Calculations on an O atom (bonded to 2 In and 1 Zn; to 2 In and 2 Zn without the defect; 3.76 Å from the defect) at interstitial H (charge +1; as a hydroxyl; nearest metals Zn at 2.3 Å, Zn at 2.4 Å, Ga at 2.8 Å, Zn at 3.1 Å and Ga at 3.2 Å) in amorphous 1:1:2 indium-gallium-zinc oxide with LAK on r²SCAN geometries (remark: such values missed their lab check; a learned potential made the glass) yield a NQCC C_Q for ¹⁷O of -2.37 MHz.
Calculations on an ordered monolayer of the carboxylic acid C12H24O2 (R-COOH → RCOO* + ½ H2, R = undecyl) on bare Ir(111) (4.49 molecules per nm², 2 per cell) with optB88-vdW on rev-vdW-DF2 geometries (remark: not checked against measurements; noisy by about 0.05 eV) yield a work function Φ of the uncoated substrate of 5.77 eV.
With ωB97X-D3(BJ), we obtain for gaseous MoH(OSi(NH2)3)(CO)5 a molecular dipole moment of 1.58 D.
With DFT (r2SCAN), we obtain for Zr on Hf's site in HfN (Fm-3m) a partial charge on zirconium from Bader analysis of 1.84 e, a Zr site moment, m(Zr) of 0 Bohr magnetons, a relaxation volume ΔV_rel of 1.0 Å^3 and a shortest zirconium-nitrogen distance of 2.30 angstrom.
Calculations on O2/porous graphene (one molecule, free-standing sheet, one C6 ring removed, 6 rim atoms with one H each) (at the transition state for passing through) with r²SCAN+rVV10 (remark: within the noise) yield a frozen-sheet imaginary wave number ν̃‡ along the reaction coordinate of 48 cm^-1.
With transition-state theory on rev-vdW-DF2//r²SCAN+rVV10, we obtain for the ligand transfer F* + AlCl(CH3)2 → CH3* + AlFCl(CH3), which hands CH3 to a top Sn atom (originally bonded to 6 F) on SnF4(001) (1.65 nm² cell) (remark: r2SCAN+rVV10 missed its lab check on barriers; a higher saddle may lie on the way; the barrier may be largely the molecule's release from another site) a log10 r (r in s⁻¹ per free site) from the gas phase at 1 Torr, 150 °C of -0.9, a log10 r (r in s⁻¹ per free site) from the gas phase at 1 Torr, 250 °C of -1.0, a log10 r (r in s⁻¹ per free site) from the gas phase at 1 Torr, 350 °C of -1.0, a log10 of the rate constant (s⁻¹) from the adsorbed state at 150 °C of 4.5, a log10 of the rate constant (s⁻¹) from the adsorbed state at 250 °C of 5.8 and a log10 of the rate constant (s⁻¹) from the adsorbed state at 350 °C of 6.8.
With RPBE ΔSCF on r²SCAN+rVV10 geometries, we obtain for a C atom (bonded to 3 C and Ru) of intact adsorbed Ru(EtCp)2 on structurally distorted (100)-oriented cubic TaN with a bare surface (coverage 0.65 per nm²) (remark: not checked against measurements; the thin slab distorts; the surface is metastable, as it has a lower form; a lower magnetic state wasn't used; partly dissociated, with a bond stretched by over 18%; the slab is probably too thin, so it may be 0.4 eV off; a bond of the surface opens) a core-level C 1s binding-energy shift (relative to C bonded to 3 C and Ru in gaseous Ru(EtCp)2, after adding the adsorbate-free surface's work function) of -1.93 eV.
Calculations on Ga on Al's site next to a vacancy of O in θ-Al2O3 (C2/m) (charge +1, spin 1/2, on the Al site with 4 O at a mean 1.77 Å and the O site with 3 Al at a mean 1.83 Å, about Cs symmetry, nucleus: Al with 5 O at 1.83 to 1.96 Å, 3.36 Å from the atom with the most spin, mean of 2 alike) with DD-PBE0 on HSE06 geometries (remark: this charge is never the stable one) yield a ²⁷Al CQ of 8.44 MHz and a net spin within the atom's Voronoi cell of 0.076 electrons.
Calculations on the O_{C}-Al_{Si} associate in 4H-silicon carbide (4H polytype, charge 0, spin 1/2, on the hexagonal site of C and the quasi-cubic site of Si, about C1 symmetry, nucleus: Si with 4 C at 1.87 to 1.89 Å, 2.9 Å from the atom with the most spin, the highest in isotropic coupling's size of 3 such) with PBEsol on HSE06 geometries (remark: the isotropic part lacks core polarization) yield a Fermi-contact hyperfine coupling a for silicon-29 of -36.8 MHz and an axial component b of the ²⁹Si hyperfine tensor (A∥ = a + 2b) of -1.82 MHz.
Calculations on the elementary step Ru(dmbd)(CO)3* → Ru(CO)3* + dmbd* on CO-precovered Ru(0001) (7.5 CO/nm²) (1.59 nm² cell, dmbd: 2,3-dimethylbutadiene) with rev-vdW-DF2 (remark: this method missed its lab check on clean surfaces' barriers; DFT didn't follow the whole path; an earlier saddle may be higher) yield an activation energy from the adsorbed reactant of 2.24 eV and an apparent activation energy relative to the gas-phase reactant of -1.07 eV.
With DFT (r2SCAN), we obtain for vanadium diffusion by exchange with a vacancy in hexagonal NbSi2 (niobium disilicide) (P6222, hexagonal) (on Nb's site, paired with a vacancy of Nb) (remark: not checked against measurements; an upper bound; activation energies built on it missed their lab check) an energy barrier for migration parallel to [001] of 4.98 eV, an upper limit on the migration energy for diffusion in all three dimensions of 5.11 eV and a highest saddle-point energy for solute jumps, relative to the most stable solute–vacancy pair of 4.31 eV.
Calculations on V_O + 2 H near the amorphous HfO2/amorphous SiO2 interface, model 2 (0.3 Å into the amorphous HfO2 from interface 1) with HISS (remark: one site in one model; a metastable level in HSE06; the passivant doesn't stay bonded at the defect; includes a wider rearrangement of the stack; an unsure charge correction; its depth differs with its charge; the same calculation in HSE06 missed its lab check) yield a Fermi level above the amorphous HfO2 VBM at which charge states +3 and +2 have equal formation energy of 1.59 eV.
With r²SCAN+rVV10, we obtain for EtOH adsorbed on AlN(10-10), with one NH2 on each top Al and one H on each top N (coverage 1.08 per nm², intact) a min. d(H···N), H-bond with the adsorbed molecule's O-H as the donor of 1.70 angstrom and a largest change in oxygen-hydrogen bond length on adsorption of 0.051 angstrom.
Calculations on the Y_{Zr}-La_{Zr} associate in HfZrO4 (HZO) (Pc, monoclinic) (an ordered alloy, in its lowest form at each charge) with hybrid DFT (HSE06) (remark: not checked against measurements) yield an algebraically smallest eigenvalue of Pij, the elastic dipole tensor, in the 0 charge state (positive if the crystal expands) of 14.1 eV, an intermediate principal elastic dipole component, charge 0 (sign convention: positive = expansive) of 30.8 eV and a highest principal component of the elastic dipole tensor, P_max (charge state 0, positive for expansion of the host) of 36.8 eV.
With ωB97X-D3(BJ), we obtain for the product-side complex on the gas-phase ligand-exchange pathway from InF3 + BCl3 to InClF2 + BCl2F (singlet) a B–F distance (bond formed in the reaction) of 1.50 angstrom and a Mayer bond order of the new B–F bond made by the reaction of 0.77.
With HSE06 on r²SCAN geometries, we obtain for an O atom (bonded to 2 In and 2 Ga at 1.87 to 2.56 Å) in amorphous In-Ga oxide (In:Ga = 1:1) (defect-free, quenched sample 5) (remark: such values missed their lab check; a learned potential made the glass; the sign means little, as η is near 1) a NQCC C_Q for ¹⁷O of -3.13 MHz.
Calculations on an O atom (bonded to 1 In, 2 Ga and 1 Zn; 3.02 Å from the defect) at interstitial H (charge -1; as a hydroxyl; nearest metals Ga at 2.3 Å, Ga at 2.5 Å, Ga at 2.5 Å, Ga at 2.6 Å and Ga at 2.7 Å) in amorphous 1:4:1 indium-gallium-zinc oxide with DFT (r2SCAN) (remark: such values missed their lab check; a learned potential made the glass; it may ionize in a larger cell; metals trap two of the electrons, and in HSE06 such forms are almost never as stable as charge +1) yield a NQCC C_Q for ¹⁷O of 1.54 MHz and a quadrupolar asymmetry parameter ηQ of 0.60.
Calculations on dissolved Os in Mo2C (Pbcn) (rich limits set by the pure elements or spontaneous vacancies, ignoring other compounds) with RPBE on r²SCAN geometries (remark: the same calculation in r2SCAN missed its lab check) yield a Q (V_Mo mechanism, equilibrium, Mo-rich, from the most stable site) of 4.86 eV and an activation energy for Mo-vacancy-mediated diffusion at equilibrium under C-rich conditions, referenced to the most stable site of 4.59 eV.
With DFT (r2SCAN), we obtain for Ge on Y's site next to interstitial H in cubic Y2O3 (Ia-3) (charge +2, on the Y site with 6 O at 2.25 to 2.33 Å, atom: Ge with 4 O at 1.80 to 1.83 Å, part of the defect) a QTAIM atomic charge of Ge in the ground state of 2.39 e.
Calculations on a shorted MIM structure with VN(001) plates and a (001)-oriented P4mm PbZr0.5Ti0.5O3 insulator (17 cation planes thick, ending in PbO, ordered alloy, rock-salt VN strained to fit the film, abrupt single-domain model, at the interface that the polarization points toward) with r²SCAN+rVV10 (remark: not checked against measurements) yield an interlayer spacing between the last cation layer of the film and the first electrode layer of 2.71 angstrom, a vertical buckling in the electrode's terminating layer at the interface of 0.29 angstrom, a σ_Bader (electrode half next to the interface) of -0.84 e/nm², an average net charge on the film's outermost oxygen atoms from Bader analysis of -1.22 e and a height of the film's outermost O atom relative to its last cation plane of -0.20 angstrom.
Calculations on Re_{Ca} in fluorite calcium fluoride with DFT (r2SCAN) yield a nearest-neighbour Re–F distance, charge state -2 of 2.00 angstrom, a displacement of Re from the lattice site in charge state -2 of 1.02 angstrom, a nearest-neighbour Re–F distance, charge state -3 of 2.40 angstrom, a displacement of Re from the lattice site in charge state -3 of 0.93 angstrom, a nearest-neighbour Re–F distance, charge state -4 of 2.76 angstrom and a displacement of Re from the lattice site in charge state -4 of 0.93 angstrom.
Calculations on a bilayer of α-In2Se3-type In2Te3 (fourfold side up) on α-In2Se3-type In2Te3 (fourfold side down) in AbBcA CaBbC stacking (sites lettered from the bottom, anions in capitals) with DFT (LDA) (remark: not checked against measurements; a layer's own planes slip at some shifts, so it may keep its form only by symmetry) yield a calculated E_gap of 0.32 eV.
With DFT (r2SCAN), we obtain for a Zn atom (bonded to 4 O; 3.06 Å from the defect) at an O vacancy (charge +2; the missing O was bonded to 1 In and 3 Zn; nearest metals Zn at 2.4 Å, Zn at 2.5 Å, Zn at 2.7 Å, Zn at 3.1 Å and In at 3.1 Å) in amorphous In-Zn oxide (In:Zn = 1:5) (remark: such values missed their lab check; a learned potential made the glass; includes a lasting rearrangement of the glass) a ⁶⁷Zn quadrupole coupling C_Q (eQV_zz/h) of 25.7 MHz and a quadrupolar asymmetry parameter ηQ of 0.41.
With DFT (r2SCAN), we obtain for Mo replacing Ti at the (131) twin boundary in C54-phase TiSi2 (substituting for Ti 1.3 Å from the boundary plane, one solute atom per 0.73 nm², with a the shortest axis and c the longest) (remark: not checked against measurements) an impurity segregation energy with respect to a substitutional lattice site in bulk TiSi2 (negative if bound) of 0.22 eV.